HSE06 (partly with r2SCAN force constants) + T-matrix and Boltzmann transport predicts that an antimony atom occupying an indium lattice site (Sb_In) in zinc-blende InP [F-43m] (charge +1, 1 unpaired electron, no free-carrier scattering) (remark: the same calculation in r2SCAN missed its lab check on dopants that give free carriers; the defect's scattering is probably a little low; leaves out scattering by the defect's spin or reorientation; from a small supercell, whose images affect the defect strongly) has a lattice thermal conductivity at 300 K (1e17 defects/cm³) of 70.1 W/(m K), a lattice thermal conductivity at 300 K (1e18 defects/cm³) of 61.3 W/(m K), a lattice thermal conductivity at 300 K (1e19 defects/cm³) of 41.8 W/(m K), a lattice thermal conductivity at 300 K (1e20 defects/cm³) of 22.2 W/(m K) and a lattice thermal conductivity at 300 K (1e21 defects/cm³) of 8.02 W/(m K).
rev-vdW-DF2//r2SCAN+rVV10 gives the reaction Mg* + 2 Hacnac(g) → Mg vacancy holding 2 H + Mg(acnac)2(g) (acnac = 4-iminopent-2-en-2-olate) at a top Mg atom (originally bonded to 5 O) on MgO (100) surface, no adsorbates (1.41 nm² cell) (remark: r2SCAN+rVV10 missed its lab check on which materials etch) an overall reaction energy per atom removed of 0.57 eV.